First-principles data

Within r2SCAN on r2SCAN+rVV10 geometries, a surface Pd atom (bonded to H and 9 Pd; 0.1 Å above the adsorbate-free surface's top heavy atom; one of 2 alike) beside reacted SiH2I2 (split into SiH (on Pd), H (on Pd) and 2 × I (on Pd)) on Pd(111) (clean surface) (adsorbed at a surface density of 0.95 × 10¹⁴ per cm²) (remark: other products may be lower) is found to have a Bader charge of Pd (ground state) of 0.01 e, a Bader charge of Pd (with the core hole, counting its charge) of 0.21 e and a range of the initial-state Pd 3d5/2 shifts over the like atoms (highest less lowest) of 0.08 eV.
an extra Pd atom in amorphous Ni50Zr50 (relaxed from the largest voids, mean over sites) was studied in r2SCAN (remark: a learned potential made the glass), where its Bader charge of Pd (at rest) equals -1.28 e, its Bader volume of Pd (at rest) equals 20.9 Å³, its magnetic moment of Pd (at rest) equals 0 μB and its distance from Pd to its nearest atom (at rest) equals 2.54 Å.
Within r2SCAN, Pd2Si in P-62m, #189 (Fe2P-type) is found to have a Bader charge of Pd (on the site beside 4 Si and 6 Pd) of -0.56 e, a Bader charge of Si (on the site beside 9 Pd, the lower of its 2 distinct values) of 0.79 e, a Bader charge of Si (on the site beside 9 Pd, the higher of its 2 distinct values) of 0.90 e and a Bader charge of Pd (on the site beside 5 Si and 6 Pd) of -0.26 e.
Within r2SCAN, the point defect Pd_Si in ZrSi2 in Cmcm, #63 (most favorable crystallographically distinct site) is found to have a Bader charge of Pd of -0.83 e, a magnetic moment of Pd of 0 μB, a relaxation volume of 1.3 Å³, a shortest Pd-Si distance of 2.54 Å and a shortest Pd-Zr distance of 2.89 Å.
Within r2SCAN, the point defect Pd_Ti in Ti2AlC in P6_3/mmc, #194 is found to have a Bader charge of Pd of -0.94 e, a magnetic moment of Pd of 0 μB, a relaxation volume of -3.0 Å³, a shortest Pd-C distance of 2.28 Å and a shortest Pd-Al distance of 2.71 Å.
Interstitial Pd in Mo2C in Pbcn was studied in r2SCAN, where its Bader charge of Pd equals -0.59 e, its magnetic moment of Pd equals 0 μB, its relaxation volume equals 17.3 Å³, its shortest Pd-Mo distance equals 2.32 Å and its shortest Pd-C distance equals 2.33 Å.